With r2SCAN, we obtain for a (201)-oriented surface of CoOs2B2 (P4/mbm) a surface energy of 2.2 J/m².